{"formula": "GaSb", "case": "Sn substitutional on Ga (SnGa), charge +1", "xc": "HSE06", "distance from Sn to Sb (the 4 nearest Sb) [Å]": 2.79, "stretching force constant between Sn and Sb (the 4 nearest Sb) [eV/Å²]": 6.2}